Calculated properties

| formula | space group | case | theory | result |
|---|---|---|---|---|
| 3R-MoSe2 | R3m | sheet, 4 layers | PBE+D3(BJ) | mean NN distance 2.527 Å; height difference Δz between the highest and lowest atoms 22.39 Å; mean interlayer d-spacing 6.348 Å |
| (112̄0) trigonal CaZrO₃ surface | P3m1, #156 | d_slab = 5.3 Å | DFT-LDA | mean NN distance 2.042 Å; slab thickness between the outermost nuclei 4.567 Å; minimum nearest-neighbour distance 1.912 Å |
| Ga5P2As3 | R3m | (11-20) surface, 6.0 Å film | GGA-PBE | mean NN distance 2.420 Å; slab thickness between the outermost nuclei 4.573 Å; minimum nearest-neighbour distance 2.345 Å |
| (112̄0) rhombohedral MgHgS₂ surface | R3m, #160 | d_slab = 4.1 Å | GGA-PBE | mean NN distance 2.397 Å; slab thickness between the outermost nuclei 2.064 Å; minimum nearest-neighbour distance 2.389 Å |
| monoclinic GaTe | C2/m, #12 | two-dimensional (2D) nanosheet, N = 2 layers | PBE+D3(BJ) | mean NN distance 2.560 Å; height difference Δz between the highest and lowest atoms 12.84 Å; mean interlayer d-spacing 7.354 Å |
| Hf3CN2 | P-3m1 | (10-10) surface, 5.6 Å film | GGA-PBE | mean NN distance 2.078 Å; slab thickness between the outermost nuclei 4.219 Å; minimum nearest-neighbour distance 2.029 Å |
| (110) tetragonal PtNiSi₂ surface | P4mm, #99 | d_slab = 6.9 Å | GGA-PBEsol | mean NN distance 2.350 Å; slab thickness between the outermost nuclei 4.726 Å; minimum nearest-neighbour distance 2.301 Å |
| (112̄0) hexagonal MoP surface | - | d_slab = 8.1 Å | GGA-PBE | mean NN distance 2.420 Å; slab thickness between the outermost nuclei 6.746 Å; minimum nearest-neighbour distance 2.388 Å |
| (010) orthorhombic MgAl₂ surface | Cmmm, #65 | d_slab = 18.9 Å | GGA-PBE | mean NN distance 2.906 Å; slab thickness between the outermost nuclei 17.12 Å; minimum nearest-neighbour distance 2.829 Å |
| ZrWTe8 | P422 | (100) surface, 6.6 Å film | GGA-PBE | mean NN distance 2.848 Å; slab thickness between the outermost nuclei 4.386 Å; minimum nearest-neighbour distance 2.831 Å |
| CoNiGeSi | P21 | (001) surface, 13.8 Å film | GGA-PBE | mean NN distance 2.343 Å; slab thickness between the outermost nuclei 12.70 Å; minimum nearest-neighbour distance 2.253 Å |
| 2H-WSSe | - | two-dimensional (2D) nanosheet, N = 2 layers | r²SCAN+D3(BJ) | mean NN distance 2.451 Å; height difference Δz between the highest and lowest atoms 9.627 Å; mean interlayer d-spacing 6.398 Å |
| (001) monoclinic Pt₃Ag₂ surface | C2/m, #12 | d_slab = 13.5 Å | r²SCAN | mean NN distance 2.744 Å; slab thickness between the outermost nuclei 12.74 Å; minimum nearest-neighbour distance 2.706 Å |
| α-cristobalite-like CO2 | P41212 | (001) surface, 8.5 Å film | GGA-PBE | mean NN distance 1.332 Å; slab thickness between the outermost nuclei 8.529 Å; minimum nearest-neighbour distance 1.185 Å |
| GeSiO4 | I41md | (110) surface, 4.3 Å film | GGA-PBEsol | mean NN distance 1.743 Å; slab thickness between the outermost nuclei 4.015 Å; minimum nearest-neighbour distance 1.705 Å |
| β-GaS | P63/mmc | sheet, 1 layer | PBE+D3(BJ) | mean NN distance 2.343 Å; height difference Δz between the highest and lowest atoms 4.642 Å; a-axis lattice constant 3.587 Å |
| (010) orthorhombic Zr₄CN surface | Cmmm, #65 | d_slab = 11.5 Å | GGA-PBEsol | mean NN distance 2.246 Å; slab thickness between the outermost nuclei 10.55 Å; minimum nearest-neighbour distance 2.201 Å |
| (010) orthorhombic LiTaO₃ surface | Cmcm, #63 | d_slab = 15.0 Å | GGA-PBEsol | mean NN distance 1.881 Å; slab thickness between the outermost nuclei 13.56 Å; minimum nearest-neighbour distance 1.784 Å |
| (112̄0) 2H delafossite CuInO₂ surface | - | d_slab = 4.9 Å | DFT-LDA | mean NN distance 1.861 Å; slab thickness between the outermost nuclei 3.203 Å; minimum nearest-neighbour distance 1.775 Å |
| (110) tetragonal SrCa surface | P4/mmm, #123 | d_slab = 11.5 Å | GGA-PBE | mean NN distance 3.980 Å; slab thickness between the outermost nuclei 8.794 Å; minimum nearest-neighbour distance 3.917 Å |
| AlCu | - | slab model of the (112̄0) surface, thickness ~8 Å, Co replacing the outermost Al atoms | GGA-PBEsol | mean NN distance 2.392 Å; height difference Δz between the highest and lowest atoms 6.114 Å; substituent–host NN distance in the slab 2.290 Å |
| BiI3 | P-31m | sheet, 1 layer | PBE+D3(BJ) | mean NN distance 3.098 Å; height difference Δz between the highest and lowest atoms 3.648 Å; a-axis lattice constant 7.541 Å |
| (110) tetragonal NbO₂ surface | I4₁/a, #88 | d_slab = 3.4 Å | GGA-PBE | mean NN distance 1.938 Å; slab thickness between the outermost nuclei 2.516 Å; minimum nearest-neighbour distance 1.869 Å |
| (0001) trigonal EuCd₂As₂ surface | P3̄m1, #164 | d_slab = 7.3 Å | GGA-PBE | mean NN distance 2.773 Å; slab thickness between the outermost nuclei 4.864 Å; minimum nearest-neighbour distance 2.668 Å |
| rock-salt GaN | Fm-3m | (001) surface, 6.3 Å film | GGA-PBEsol | mean NN distance 2.089 Å; slab thickness between the outermost nuclei 4.234 Å; minimum nearest-neighbour distance 2.066 Å |
| ScInN2 | P4/mmm | (110) surface, 9.2 Å film | GGA-PBE | mean NN distance 2.232 Å; slab thickness between the outermost nuclei 7.013 Å; minimum nearest-neighbour distance 2.151 Å |
| beta-Ge3N4 | P63/m | (0001) surface, 4.6 Å film | GGA-PBEsol | mean NN distance 1.804 Å; slab thickness between the outermost nuclei 3.879 Å; minimum nearest-neighbour distance 1.750 Å |
| (110) cubic NbCoPb surface | F4̄3m, #216 | d_slab = 6.3 Å | GGA-PBEsol | mean NN distance 2.507 Å; slab thickness between the outermost nuclei 4.811 Å; minimum nearest-neighbour distance 2.380 Å |
| (112̄0) hexagonal MnSb surface | P6₃/mmc, #194 | d_slab = 8.0 Å | GGA-PBEsol | mean NN distance 2.654 Å; slab thickness between the outermost nuclei 6.196 Å; minimum nearest-neighbour distance 2.647 Å |
| (101̄0) trigonal Sc₂VN₃ surface | P3̄m1, #164 | d_slab = 10.5 Å | DFT-LDA | mean NN distance 2.034 Å; slab thickness between the outermost nuclei 9.400 Å; minimum nearest-neighbour distance 1.833 Å |
| monoclinic HfSn₂Se₆ | C2/m, #12 | two-dimensional (2D) nanosheet, layer number N = 1 | PBE+D3(BJ) | mean NN distance 2.702 Å; height difference Δz between the highest and lowest atoms 3.212 Å; a-axis lattice constant 3.796 Å; unit-cell edge length b 19.82 Å |
| In₄AlGa₃Se₄Te₄ | - | two-dimensional (2D) nanosheet | GGA-PBE | mean NN distance 2.642 Å; height difference Δz between the highest and lowest atoms 5.236 Å; a-axis lattice constant 8.170 Å; average bond length from Ga to its 4 closest atoms 2.613 Å; average bond length from Al to its 4 closest atoms 2.566 Å |